rhombohedral MgCN₂(011̄2) deposited on tetragonal SnO(001) | r²SCAN+rVV10 | work of separation per unit area 0.25 J/m2 | shortest interfacial contact distance 3.44 Å | interface dipole potential 0.04 eV
Pmmn Cu3Sn(100) on R-3m PdCoO2(0001) | r²SCAN+rVV10 | work of separation per unit area 4.40 J/m2 | shortest interfacial contact distance 2.58 Å | contact potential difference Φ(Cu₃Sn) − Φ(PdCoO₂) 0.20 eV
tetragonal Fe₂B(101) deposited on rhombohedral GeTe(112̄0) | r²SCAN+rVV10 (remark: this method failed a lab check: work of separation) | work of separation per unit area 1.86 J/m2
cubic AlAs(111)A deposited on trigonal AgScSe₂(0001) | r²SCAN+rVV10 | work of separation per unit area 1.24 J/m2 | shortest interfacial contact distance 2.41 Å | interface dipole potential 0.57 eV
P213 FeSi(110) on Fd-3m MgSc2S4(110) | r²SCAN+rVV10 | work of separation per unit area 1.15 J/m2 | shortest interfacial contact distance 2.21 Å | interface dipole potential 1.17 eV
R3m MoS2(0001) on I-42d AgInSe2(103) | r²SCAN+rVV10 | work of separation per unit area 0.23 J/m2 | shortest interfacial contact distance 3.16 Å | interface dipole potential -0.03 eV
Fd-3m ZnRh2O4(111) on P63/mmc MoSe2(0001) | r²SCAN+rVV10 | work of separation per unit area 1.13 J/m2 | shortest interfacial contact distance 2.40 Å | interface dipole potential -0.72 eV
Pd(111) on Zr-ended ZrB2(0001) (aluminium diboride structure) | r²SCAN+rVV10 (remark: this method failed its lab check) | interface separation energy 5.52 J/m2 | adhesion work (no more than twice the surface energy of the metal) 3.78 J/m2 | Young–Dupré contact angle 0 degrees